1. orthorhombic Cl₂Cs₂F₃Zn [Cmmm, no. 65]: r2SCAN density 4.183 g/cm³, mean distance to the nearest neighbour 2.356 Å, lattice constant a 7.814 Å, lattice constant b 11.11 Å, lattice constant c 4.198 Å, mean distance from F to its nearest neighbour 1.966 Å
2. monoclinic Fe₂GeSi [P2₁, no. 4]: r2SCAN density 7.536 g/cm³, mean distance to the nearest neighbour 2.302 Å, mean distance from Si to its 13 nearest neighbours 2.604 Å, mean distance from Ge to its 13 nearest neighbours 2.615 Å
3. tetragonal C₂CuGa₃La₂Os₄ [I4mm, no. 107]: r2SCAN density 11.59 g/cm³, mean distance to the nearest neighbour 2.320 Å, lattice constant a 5.825 Å, lattice constant c 11.28 Å, mean distance from Ga to its 5 nearest neighbours 2.566 Å, mean distance from Cu to its 5 nearest neighbours 2.594 Å
4. rhombohedral Ag₃AsCs₃P [R3m, no. 160]: HSE06 density 5.149 g/cm³, mean distance to the nearest neighbour 2.956 Å, lattice constant a 6.502 Å, lattice constant c 21.89 Å, mean distance from P to its 3 nearest neighbours 2.449 Å, mean distance from As to its 3 nearest neighbours 2.546 Å